Simulation summary

SrZrF6 (space group Fm-3m); r2SCAN meta-GGA; formation energy per atom -4.13 eV/atom
Au$_{2}$Cu$_{3}$O$_{6}$Y (space group C2/m, #12); MACE-MPA-0 (machine-learned potential); formation energy per atom -0.97 eV/atom
Bi$_{2}$CaSr$_{2}$ (space group Cmc2$_{1}$, #36); DFT-LDA (remark: doubtful: it includes the strain energy of another functional's geometry); formation energy per atom -1.00 eV/atom
Au$_{6}$Pd$_{2}$Ru (space group Immm, #71); PET-OMat-S (machine-learned potential); formation energy per atom 0.10 eV/atom